Crystal & Symmetry & System & expt. & Method & Remark & Result \\
\hline
HfNF(100) & Pmn21, #31 & 6.6 Å thick film & - & PBE & - & valence band maximum below the vacuum level 4.9 eV \\
hafnium titanate(001) & P2/c, #13 & 7.6 Å thick film & - & r2SCAN & doubtful: it includes the strain energy of another functional's geometry & surface energy σ 1.3 J/m² \\
Ti2CN(11-20) & R-3m, #166 & 4.5 Å thick film & - & LDA & - & average nearest-neighbor distance ⟨dNN⟩ 2.052 Å; slab thickness between the outermost nuclei 3.097 Å; separation of the closest pair of atoms 2.014 Å \\
Cd3Br2Cl4 & P-1, #2 & - & - & PBEsol+D3(BJ) & doubtful: it includes the strain energy of another functional's geometry & enthalpy of formation -1.2 eV per atom \\
Lu3GaO6 & R-3 & - & - & PBEsol & - & enthalpy of formation -3.2 eV per atom \\
Ga4AlP2As3 & I-4m2 & (100) surface, 7.9 Å film & - & LDA & - & theoretical lowest direct band-gap energy E_dir 1.426 eV \\
Al2In2Sb3As & Cmm2, #35 & - & - & MACE-MPA-0 (machine-learned potential) & - & speed of sound (shear waves, polycrystal) 2.103 km s⁻¹; Debye temperature from elastic constants 222.6 K \\
WMo3Se4Te4 & Imm2, #44 & neutral vacancy on the selenium sublattice (next to 1 Mo and 2 W), 24-atom cell, chemical potentials of the pure elements & - & r²SCAN+rVV10 & doubtful: it includes the strain energy of another functional's geometry & defect formation energy 3.6 eV \\
MnFe & P4/mmm, #123 & - & - & LDA & doubtful & N(E) within ~0.2 eV of EF 1.460 states/eV per atom; mean magnitude of the group velocity on the Fermi surface 3.267 10⁵ m/s \\
cuprous iodide & P3m1, #156 & - & CuI (F-43m): hole mass = 1.4 m_e (from emission band temperature shift, exciton-electron collision emission) & PBEsol+D3(BJ) & - & mh* (harmonic average over directions) 0.624 m_0 \\
AlInGa2Cu2O8 & Pm, #6 & - & - & r2SCAN & - & N(E) within ~0.4 eV of EF 0.200 states/eV per atom; spin polarization near the Fermi level -89.55 %; largest local spin magnetic moment μ_spin 0.658 Bohr magnetons \\
thortveitite-type scandium pyrosilicate(110) & - & 5.1 Å thick film & - & PBE & - & surface energy σ 0.9 J/m² \\
VIrO4 & Cmmm, #65 & - & - & LDA & - & enthalpy of formation -2.0 eV per atom \\
Sn3ZnO4 & I4mm, #107 & antimony-for-tin substitution (site 1 of 2), Sb doping level: 8.33% & - & PBE+D3(BJ) & doubtful & lattice parameter c 9.184 Å; change in average atomic volume -1.665 % \\
InGaNSb & R3m & - & - & PBEsol & doubtful & mean magnitude of the group velocity on the Fermi surface 4.460 10⁵ m/s \\
K4IBr2Cl & I4/mmm, #139 & - & - & PET-OMat-S (machine-learned potential) & - & enthalpy of formation -1.8 eV per atom \\
Si2GeO6 & C222, #21 & - & - & PBEsol & - & mass density 2.830 g/cm^3; average nearest-neighbor distance ⟨dNN⟩ 1.630 Å; lattice parameter a 5.143 Å; b-axis length 9.047 Å; lattice parameter c 5.670 Å; mean nearest-neighbour (NN) distance of silicon for a coordination number of 4 1.618 Å \\
zirconium silicon sulfide(100) & P4/nmm, #129 & 7.0 Å thick film & - & r2SCAN & - & average nearest-neighbor distance ⟨dNN⟩ 2.522 Å; slab thickness between the outermost nuclei 5.799 Å; separation of the closest pair of atoms 2.432 Å \\
W2MoSi6 & Fmmm, #69 & - & - & PBE & - & K0 214 GPa \\
Y3C2Br & P-3m1 & (11-20) surface, 7.2 Å film & - & HSE06@PBE & - & electron affinity 1.8 eV \\
MgCd3O4 & P3m1, #156 & - & - & r2SCAN & doubtful: it includes the strain energy of another functional's geometry & energy relative to the composition-weighted average of CdO and MgO in their P63mc forms 42.80 meV/atom \\
ZrTi2NbN4 & R3m, #160 & - & - & PBEsol & - & elastic stiffness c33 478.3 GPa; elastic stiffness c44 218.3 GPa; polycrystalline Poisson's ratio ν (Hill average) 0.257; polycrystalline P-wave velocity 8.778 km s⁻¹; speed of sound (shear waves, polycrystal) 5.021 km s⁻¹; Debye temperature from elastic constants 765.4 K \\
ZrSiC2(11-20) & P63mc, #186 & 6.6 Å thick film & - & PET-OMAD-S (machine-learned potential) & doubtful: the cells may differ in a second way, such as a distortion that only some of them made, so their differences needn't come from the stated change & surface energy σ 1.2 J/m² \\
FeB-type titanium monosilicide(100) & Pnma, #62 & 6.5 Å thick film & - & PBEsol & - & surface energy σ 2.6 J/m² \\
SnSi2Ge3 & P3m1 & - & - & SevenNet-l3i5 (machine-learned potential) & - & volume per atom 24 Å^3/atom \\
MgZnO2(11-20) & R-3m, #166 & 4.5 Å thick film & - & rigid-ion Morse (force field) & - & surface energy σ 2.0 J/m² \\
La4N2S3(100) & Pnnm, #58 & 6.8 Å thick film & - & LDA & doubtful: it includes the strain energy of another functional's geometry & surface energy σ 0.9 J/m² \\
LaY(11-20) & P3m1, #156 & 3.7 Å thick film & - & PBE & - & N(E) within ~0.2 eV of EF 2.635 states/eV per atom \\
LaSiGeTaO8 & I-4m2 & (100) surface, 10.4 Å film & - & PBE & - & valence band maximum below the vacuum level 6.8 eV \\
indium(III) phosphide & - & (110) thin film, ≈12 Å thick, P → Sb substitution at the outermost P sites & - & BLYP+D3(BJ) & - & valence band maximum below the vacuum level 3.8 eV \\
Ge3Si2C & Imm2 & - & - & r²SCAN+D3(BJ) & - & N(E) within ~0.2 eV of EF 0.059 states/eV per atom \\
TlGaSSe & P-6m2 & - & - & rVV10 & - & lattice parameter a 3.931 Å; lattice parameter c 16.34 Å \\